Calculated properties

CdZn3Se2Te2 in P3m1
functional: HISS
calculated bandgap: 1.17 eV

Sc3PtGa2Al3 in P-62m
functional: DFT-HSE06
calculated bandgap: 0.00 eV

Sc5Si2Te2, (001) film, about 11 Å thick (on the ordered crystal's own axes), with La for the outermost Sc
functional: HISS
calculated bandgap: 0.00 eV

Ba4CuAu3As4 in Imm2
functional: DFT-HSE06
calculated bandgap: 0.00 eV

(11-20) Sc2SiS surface in R-3m, 7.4 Å film
functional: DFT-PBEsol
calculated bandgap: 0.00 eV

(111) SmTl3 surface in Pm-3m, 5.5 Å film
functional: DFT-r2SCAN
calculated bandgap: 0.00 eV

(010) VCr surface in Cmmm, 4.1 Å film
functional: DFT-r2SCAN
calculated bandgap: 0.00 eV

CdHgMgO3 in Cc
functional: revTPSS
calculated bandgap: 0.26 eV

(11-20) LaY4Se5 surface in R-3m, 6.1 Å film
functional: r²SCAN+D3(BJ)
calculated bandgap: 0.00 eV

(10-10) Sc4RhCu2Ga surface in R-3m, 4.0 Å film
functional: DFT-HSE06
calculated bandgap: 0.00 eV

HgZn4STe4 in F222
functional: DFT-HSE06
calculated bandgap: 1.45 eV

Ni3Co4Al in P4/mmm
functional: PBEsol+DMFT
calculated bandgap: 0.00 eV

(101) CrCuAl surface in P4/nmm, 8.3 Å film
functional: DFT-PBEsol
calculated bandgap: 0.00 eV

CaBiSbO4 in C2/m
functional: evGW0@r²SCAN
calculated bandgap: 3.31 eV

Ca4S3 in R-3m, (10-11) surface, 6.8 Å film
functional: DFT-HSE06
calculated bandgap: 0.00 eV

Ta3TiMo2Pt2 in I4mm
functional: DFT-r2SCAN
calculated bandgap: 0.00 eV

Sr2PtH6 in Cmce, (110) surface, 7.7 Å film
functional: N12-SX
calculated bandgap: 2.95 eV

ordered LaSi0.5Ge0.5 in P21/m
functional: v2-sregTM
calculated bandgap: 0.00 eV

(001) CsO4Br surface in I41/amd, 11.1 Å film
functional: HSE12s
calculated bandgap: 6.36 eV

alpha-Ga2O3 in R-3c, (0001) surface, 9.0 Å film
functional: HSE06@PBE
calculated bandgap: 4.54 eV
lab value: bulk Ga2O3 (α, corundum, R-3c): band gap 5.1 eV

CsLaSTe in R3m
functional: DFT-HSE06
calculated bandgap: 2.33 eV

(001) TlO4Br surface in Pnma, 11.4 Å film
functional: sX-LDA
calculated bandgap: 4.65 eV

SnH2F2 in P21
functional: HSE06+D3(BJ)
calculated bandgap: 4.56 eV

Mg3La2Zn3 in R3m, (11-20) surface, 10.0 Å film
functional: DFT-HSE06
calculated bandgap: 0.00 eV